1. amorphous In-Ga-O with In:Ga = 1:2, O atom (bonded to 1 In and 2 Ga; 3.76 Å from the defect) at an O vacancy holding two H (charge +2; as one H on metal and a hydroxyl; the missing O was bonded to 4 Ga; nearest metals Ga at 1.8 Å, Ga at 2.0 Å, Ga at 2.2 Å, Ga at 2.2 Å and Ga at 3.3 Å): LAK on r²SCAN geometries (remark: such values missed their lab check; a learned potential made the glass) ¹⁷O quadrupole coupling constant (C_Q) 4.84 MHz
2. alpha-Al2O3, F_{O}–Mg_{Al} complex, charge state 0: r2SCAN meta-GGA QTAIM charge of a single Al atom 2.8 Å away from the defect centre 2.51 e, QTAIM charge of a single O atom 2.9 Å away from the defect centre -1.67 e, O Bader charge (mean of 2 atoms, 3.0 Å from defect centre) -1.67 e, QTAIM charge of a single Al atom 3.2 Å away from the defect centre 2.51 e, QTAIM charge of a single O atom 3.3 Å away from the defect centre -1.67 e, QTAIM charge of a single O atom 3.4 Å away from the defect centre -1.67 e
3. reaction CH3NC(CH3)NCH2* + O* → CH3NC(CH3)NCH* + OH* on the Rh(111) surface: r²SCAN+rVV10//rev-vdW-DF2 (remark: not checked against measurements; the slab's lower magnetic state isn't used) energy of reaction with all species adsorbed separately 0.18 eV
4. amorphous In-Zn-O with In:Zn = 1:1, In atom (bonded to 6 O at 2.18 to 2.28 Å), pristine, quenched model 2: HSE06 on r²SCAN geometries (remark: such values missed their lab check, which had only other elements; a learned potential made the glass) C_Q(¹¹⁵In) 182 MHz
5. substitutional defect C_Te in an unsupported 2H-MoTe2 sheet one monolayer thick: r²SCAN+rVV10 + spin-orbit coupling (remark: such values missed their lab check) ε(1-/0) − Ev 0.84 eV, Ec − ε(1-/0) 0.20 eV, (0/-1) charge transition level relative to the vacuum level -4.11 eV, ε(2-/1-) − Ev 1.49 eV, Ec − ε(2-/1-) -0.46 eV, (-1/-2) charge transition level relative to the vacuum level -3.45 eV
6. CH3NH2* → CH3NH* + H* on the Si-terminated NbSi2(10-12) surface: r²SCAN+rVV10//rev-vdW-DF2 (remark: not checked against measurements; the surface itself rearranges) energy of reaction with all species adsorbed separately -0.83 eV
7. reaction SiCH3* → CH3* + Si* on Si-terminated CoSi2(111) precovered with 16.1 Si per nm², cell cross-section 1.12 nm^2: r²SCAN+rVV10//rev-vdW-DF2 (remark: not checked against measurements) energy of reaction with all species adsorbed separately -0.32 eV
8. gaseous GeMe3(Me-amd), name: (N,N'-dimethylacetamidinato)trimethylgermane: ωB97M-V//ωB97X-D3(BJ) N 2p AO contribution to the ionized MO (vertical ionization) 82 %, H 1s AO contribution to the ionized MO (vertical ionization) 10 %, C 2p AO contribution to the ionized MO (vertical ionization) 6 %, r.m.s. radius of the orbital that loses an electron on vertical ionisation 1.9 Å
9. HfSiO4 in I41/amd, no. 141, F_{O} center, charge 0, spin 1/2, about Cs symmetry, nucleus: F with 2 Hf at 2.09 to 2.24 Å and 1 O at 2.39 Å, part of the defect, 2.56 Å from the atom with the most spin: HSE06 hybrid DFT (remark: this charge is never the stable one) atomic spin population (Voronoi partitioning) 0.000 electrons
10. reduced-density amorphous InGaZnO4 (ρ = 5.53 g cm⁻³), In atom (neighbours O at 2.10, 2.13, 2.14 and 2.19 Å; H at 1.83 Å; nearest metal Zn at 2.99 Å; 1.83 Å from the defect) at an O vacancy holding two H (charge +2; as one H on metal and a hydroxyl; the missing O was bonded to 2 In and 2 Zn; nearest metals In at 1.9 Å, In at 2.1 Å, Zn at 2.4 Å, Zn at 3.1 Å and Ga at 3.6 Å): HSE06 ΔSCF on r²SCAN geometries (remark: not checked against measurements; a learned potential made the glass; without the cell's charged background, about 0.2 eV higher per unit of positive charge) ΔBE(In 3d) relative to the In mean in the defect-free film 0.78 eV
11. clean (010)-oriented NiSi surface (Pnma convention, b shorter than a and c), Mo atom (bonded to O and 4 Cl, and to Si and Ni of the surface) of intact adsorbed MoOCl4, coverage = 0.89/nm2: RPBE ΔSCF on r²SCAN+rVV10 geometries (remark: its lab check passed, but had no case like this; the thin slab distorts; the surface is metastable, as it has a lower form; its calibration, in a metal, may not carry over; at best metastable, as a reacted form is lower; less sure for a transition metal in a compound) Mo 3d5/2 core-electron binding energy (CEBE) from EF on a scale anchored to one measured line 228.80 eV
12. polar orthorhombic (Pca21) Hf0.5Zr0.5O2 with Ge on 6.25% of the cation sites, (111) film at -2% biaxial strain, one quasi-random Hf15Zr15Ge2O64 cell, uniform polarization reversal through the tetragonal structure: HSE06 on r²SCAN+rVV10 geometries (remark: not checked against measurements; the path passes a structure below both polar states; the tetragonal structure is distorted) polarisation switching barrier 10.6 meV per formula unit
13. the product complex of the gas-phase oxygen transfer RhCl(CO) + N2O → RhOCl(CO) + N2, triplet: ωB97X-D3(BJ) total spin population on the atoms of the first reactant 0.97
14. gas-phase dissociative electron attachment e⁻ + Mo(allyl)2 → Mo(allyl) + allyl⁻: r²SCAN-D4//ωB97X-D3(BJ) (remark: not checked against measurements; a ground state's spin is unsure) thermochemical onset at 0 K 2.70 eV
15. amorphous In-Ga-Zn oxide (In:Ga:Zn = 3:2:1), O atom (bonded to 2 In, 1 Ga and 1 Zn; 2.60 Å from the defect) at an O vacancy (charge +2; the missing O was bonded to 2 In and 2 Ga; nearest metals In at 2.2 Å, Ga at 2.2 Å, Ga at 2.3 Å, In at 2.4 Å and In at 3.0 Å): LAK on r²SCAN geometries (remark: such values missed their lab check; a learned potential made the glass; includes a lasting rearrangement of the glass) ¹⁷O quadrupole coupling constant (C_Q) -2.06 MHz
16. SiC in F-43m, Ga on Si's site at the extrinsic stacking fault on (111), charge -1: HSE06 on r²SCAN geometries (remark: not checked against measurements) dopant segregation energy at the site closest to the fault plane, taken from the side of the polar fault with the lower dopant energy, negative values meaning segregation is favored 0.095 eV, minimum segregation energy over sites near the planar fault, for the side of the polar fault on which the defect has the lower energy, negative if bound to the fault -0.025 eV
17. Ru(C6H4F3S)(C5H5)(s), crystal of discrete molecules packed in P-1, 2 f.u. in the primitive cell: rev-vdW-DF2 (remark: this method missed its lab check on differences between like compounds; this functional's sublimation energies depend on the pseudopotentials) magnitude of the static lattice energy (vibrations neglected) 96.3 kJ/mol, Δ_subH at 298 K 90.5 kJ/mol, ΔE (crystal → unrelaxed gas-phase molecules) 97.4 kJ/mol, single-molecule energy change on optimisation in vacuo from the solid-state geometry -1.1 kJ/mol
18. initially bare TiN(100), after adsorbing 11.2 O per nm², reaction 1/2 O2(g) → O(surface), 0.71 nm² cell: RPBE//r²SCAN+rVV10 (remark: not checked against measurements; a rebuilt layer, which a real surface needn't reach; the slab may be too thin) avg. reaction energy, zero to current coverage -2.82 eV, avg. reaction energy, initial coverage 8.4 nm⁻², final coverage as stated -2.56 eV
19. Co(CO)2(NO)* dissociation into Co(CO)2* and NO* on the Co/Si-terminated CoSi(100) surface: RPBE//rev-vdW-DF2 (remark: no saddle was found on the path) E_max(proposed path) − E(adsorbed reactant) 0.18 eV
20. Si2N2O glass, reaction Si-N + NH3 → Si-NH2 + H-N of one molecule with one Si-N bond, molecular precursor state for attack at Si bonded to 4 N, leaving N bonded to 3 Si at 93° and 156° to the target bond, a single 1.79 Å bond selected for low TS energy: r²SCAN+rVV10 (remark: a learned potential made the glass) internuclear distance r between the attacked silicon and the leaving nitrogen 1.91 Å, distance of the molecule's nitrogen atom from the attacked silicon atom 1.91 Å, distance of the transferred hydrogen atom from the molecule's nitrogen atom 1.02 Å, d(N_leaving–H_transferred) 2.37 Å
21. amorphous In-Ga-Zn oxide (In:Ga:Zn = 10:1:1), O atom (bonded to 3 In and 1 Zn at 1.97 to 2.20 Å), defect-free, quenched sample 2: r²SCAN with semicore states (remark: such values missed their lab check; a learned potential made the glass) ¹⁷O quadrupole coupling constant (C_Q) 1.41 MHz
22. precursor complex in the gas-phase ligand metathesis of BBr3 with SiH3N(CH3)2 giving BBr2N(CH3)2 and SiH3Br, singlet state: ωB97X-D3(BJ) B–Br separation for the bond that undergoes scission in the reaction 2.01 Å, B–Br Mayer BO (bond cleaved in the reaction) 1.10, Si–N separation for the bond that undergoes scission in the reaction 1.85 Å, Si–N Mayer BO (bond cleaved in the reaction) 0.79, B–N distance (bond formed in the reaction) 1.61 Å, B-N MBO (bond formed on reaction) 0.84
23. a free-standing (010) film of 6 cation layers cut from non-polar orthorhombic (Pbcn) Hf0.5Zr0.5O2, indexed on a 4.9 × 5.7 × 5.2 Å cell, Hf and Zr in alternate planes, with 1 H2O taken up on each face per 26 Å² cell: HSE06 on r²SCAN+rVV10 geometries (remark: the same calculation in r2SCAN+rVV10 missed its lab check; it may have no barrier to the lower form; only metastable) surface energy (mean of both faces, relative to the crystal and free H2O at 0 K) 0.57 J/m^2, integral adsorption energy per H2O, starting from the uncovered film (negative for exothermic uptake) -1.215 eV
24. amorphous SiO2 with 4.1 OH/nm², reaction [C5H9O2]* + Mo(CO)6 → [C5H9O2]Mo(CO)5* + CO at a full inhibitor layer of pivalic acid (bound by tBuCOOH + OH* → C5H9O2* + H2O; 2.8 per nm²), simulation cell cross-section 1.45 nm²: r²SCAN+rVV10 (remark: one patch of a glass that a learned potential made; the slab has a lower form) Bader charge of the reacting O atom at the transition state -1.25 e, Bader charge of the reacting Mo atom at the transition state 1.46 e, Bader charge of the reacting C atom at the transition state 1.16 e
25. unsupported 6-cation-layer (001) slab cleaved from ferroelectric o-Hf0.5Zr0.5O2 (Pca21), polar axis c, Hf and Zr in alternate planes, 1×2 cell, with 2 × (OH⁻ added on the positive face and H⁺ added on the negative face), doped with 1 Ge for Hf per 53 Å² cell, dopants in the outermost cation layer at the polarization's negative face: r²SCAN on r²SCAN+rVV10 geometries (remark: not checked against measurements; includes a lasting rearrangement of the host) dopant solution energy (source: rutile GeO2, sink: monoclinic HfO2) -0.599 eV per Ge
26. the reaction Al(CH3CH(CH2)CH3)3I* → Al(CH3CH(CH2)CH3)2I* + CH3CH(CH2)CH3* on Al-terminated θ-CuAl2(001): harmonic transition-state theory on r²SCAN+rVV10//rev-vdW-DF2 (remark: the same calculation in rev-vdW-DF2 missed its lab check on barriers; only an estimate, as no saddle converged) decadic logarithm of the forward rate coefficient in s⁻¹ at 200 °C 8.7, decadic logarithm of the forward rate coefficient in s⁻¹ at 300 °C 9.4, decadic logarithm of the forward rate coefficient in s⁻¹ at 400 °C 10.0, lg(k_rev/s⁻¹) at 300 °C, site-normalised, unit coverages 4.4
27. isolated Zn atom on substrate-free single-layer h-BN with a 21.8° misorientation tilt boundary of pentagons and heptagons having homonuclear N-N bonds, at the site where it settles coming from above: r²SCAN+rVV10 (remark: this method missed its lab check) out-of-plane position relative to the sheet centre plane 3.05 Å
28. H interstitial at the asymmetric Σ75 (3 -4 0)/(2 -11 10) grain boundary in fcc Cu (misorientation 52.2°), rank 3 among 151 sites, lowest MLIP energy first, solute density 1.04 nm⁻²: r²SCAN + Landauer transport (remark: this method missed its lab check on pure metals' clean boundaries; may depend on the cell's size; may not be converged) ΔRA relative to the clean boundary 0.002 fΩ m², ASR (area-specific resistance) 0.198 fΩ m², mean electron reflectivity 18.8 %, area-normalised Landauer conductance, G/A 0.9487 ×10¹⁵ S/m²
29. aqueous-phase [La(C2H4NO2)(H2O)8]2+, tricapped trigonal prismatic, singlet, ligand bound by 1 carboxyl O; ligand, in any protonation state: glycinate: ωB97M-V/SMD//B3LYP-D4 with 12 explicit outer waters total intrinsic atomic orbital (IAO) charge on the outer waters 0.42 e
30. amorphous oxide with a metal composition of In:Ga:Zn = 2:1:1, O atom (neighbours Ga at 1.84 Å (which has 4 O), Zn at 2.19 Å (4 O), In at 2.26 Å (5 O), In at 2.35 Å (5 O); 2.91 Å from the defect) at an O vacancy (charge 0; the missing O was bonded to 2 In, 1 Ga and 1 Zn; nearest metals Ga at 1.7 Å, In at 2.0 Å, In at 2.2 Å, Zn at 2.2 Å and Zn at 3.1 Å), spectrum broadened by 1 eV, photon energies calibrated using the experimental ZnO peak: LAK with a full core hole on r²SCAN geometries (remark: not checked against measurements; a learned potential made the glass; it may ionize in a larger cell) oxygen K-edge photoabsorption cross section at peak 1 of 3 0.87 Mb, O K-edge absorption cross section at the 2nd of 3 peaks 1.09 Mb, σ_peak (O K-edge XAS, peak 3 of 3) 0.69 Mb
31. AlN(0001), with NH2 on three in four of the top Al atoms and NH3 on the rest, tetraisopropoxohafnium adsorbed, 1.00 nm² cell: rev-vdW-DF2//r²SCAN+rVV10 (remark: not checked against measurements; crowded by its periodic images; the polar slab has an unscreened field) adsorption energy of the intact molecule, negative when bound -1.14 eV
32. single calcium adatom on suspended monolayer PtS2 (1T polytype) without defects, where the atom settles on the sheet: r²SCAN+rVV10 (remark: this method missed its lab check) normal distance to the central plane of the 2D layer 2.49 Å